First-principles data

## La2Pt4In3Sn [P-4m2, tetragonal]
r2SCAN results
tin 5p density of states at the Fermi energy per eV per tin atom: 0.32

## KBiP2S7 [P21/c]
r2SCAN+rVV10 results
nearest-neighbour bond length d(P–S): 2.01 Å
nearest-neighbour bond length d(Bi–S): 2.78 Å
nearest-neighbour bond length d(K–S): 3.25 Å

## Ti2PtN [Cmcm, orthorhombic]
r2SCAN results
E_form: -1.5 eV per atom

## La2Rh3IrGe4 [P-4m2]
r2SCAN results
reflectivity for light of wavelength 450 nm: 44 %
reflectivity for light of wavelength 550 nm: 44 %
reflectivity for light of wavelength 633 nm: 49 %
reflectivity for light of wavelength 650 nm: 51 %

## B1 SrS
r2SCAN+rVV10 results
nearest-neighbour bond length d(Sr–S): 3.01 Å

## MnFeCo6 [Amm2, orthorhombic]
r2SCAN results
elastic constant C44: 149 GPa
elastic constant C55: 65.7 GPa
elastic constant C66: 151 GPa

## C10H10Cl2Cr2N2O6 [P2_1/c, monoclinic]
HSE06 results
computed energy gap: 3.9 eV

## PtGeSe [P21/c]
r2SCAN results
interband transition threshold: 0.67 eV
fraction of incident sunlight absorbed by an opaque specimen: 53 %
visible transmittance T_vis at a film thickness of 10 nm: 18 %
hyperbolic bandwidth: 0.00 eV
average interband ε₂ between 800 and 2500 nm: 4.8

## Rb2K2BeP2 [R-3m]
r2SCAN with spin–orbit coupling results
r2SCAN band gap with spin-orbit coupling: 1.39 eV

## Ta4CoSi [P4/mcc]
r2SCAN results
σ_abs/V for a small spherical nanoparticle in water at λ = 400–700 nm: 10 μm²/μm³
σ_abs/V for a small spherical nanoparticle in water at λ = 700–1350 nm: 4.1 μm²/μm³

## NiPtF6 [P-31c, trigonal]
r2SCAN+U results
electron effective mass m_n* (density of states): 9.0 m₀
conduction-band effective DOS at 300 K: 6.8e+20 per cm³
energy of the next same-spin conduction band above the lowest conduction band: 0.00 eV
energy separation to the opposite-spin conduction band minimum: 0.04 eV
hole effective mass: 6.5 m₀
m*_DOS,h: 6.6 m₀

## Sr2Mg3Ga2 [C2/m, monoclinic]
r2SCAN results
compression modulus: 34 GPa

## Bi4CdSe7 [P-3m1, trigonal]
r2SCAN+rVV10 shifted to the HSE06 gap results
computed excess of the optical onset over the energy gap: 0.46 eV
direct absorption onset at α = 10 μm⁻¹: 2.02 eV
absorption coefficient at 589 nm from direct transitions: 15 per μm
photovoltaic efficiency limit of a 0.5 μm film from direct optical transitions: 20.8 %

## Mg2Pd5Sb [Pbam, orthorhombic]
r2SCAN results
average interband ε₂ between 800 and 2500 nm: 44

## FeGa2S4 [I-4, tetragonal]
r2SCAN results
elastic constant C11: 59.8 GPa
elastic constant C12: 43.0 GPa
elastic constant C13: 38.6 GPa
elastic constant C33: 70.0 GPa
elastic constant C44: 40.1 GPa
elastic constant C66: 33.3 GPa

## Pt3Se4 [Fd-3m]
r2SCAN results
interband contribution to ε_2 at 0.5 eV: 19
interband contribution to ε_2 at 0.75 eV: 13
interband contribution to ε_2 at 1 eV: 31
interband contribution to ε_2 at 1.25 eV: 31
interband contribution to ε_2 at 1.5 eV: 26
interband contribution to ε_2 at 2 eV: 21